Calculated properties

## B2 ScCo
RPA@PBEsol results
remark: doubtful: it includes the strain energy of another functional's geometry
formation energy: -0.30 eV per atom